Simulation summary

Task: estimate the HSE06 at r2SCAN's lattice result for C on Si's site next to Hf on Si's site in beta-Si3N4 (space group P63/m) (charge -2, C1 symmetry).
Answer: defect bond length d_C-N (shortest) 1.304 angstrom